Calculated properties

## Ti2Ni2Ga (P4/mbm)
LDA results
remark: doubtful: it includes the strain energy of another functional's geometry
formation energy: -0.54 eV per atom

## Co5GeSi4 (P4/m)
HSE06 results
remark: doubtful: it includes the strain energy of another functional's geometry
formation energy: -0.05 eV per atom

## In4Se3S (Pm)
PET-MAD-S 1.6+D3(BJ) (machine-learned potential) results
formation energy: -0.69 eV per atom

## Sc3Ga (Pm-3m)
r2SCAN+SOC results
formation energy: -0.34 eV per atom

## Cu2Hg4Al2TeSe7 (Pm)
r2SCAN results
formation energy: -0.46 eV per atom

## Ag4In (I4/m)
optB88-vdW results
remark: doubtful: it includes the strain energy of another functional's geometry
formation energy: -0.02 eV per atom

## AgCdGaTe2Se (Cc)
HSE06 results
formation energy: -0.50 eV per atom

## V2AlFe5 (C222)
r2SCAN results
remark: doubtful
formation energy: -0.07 eV per atom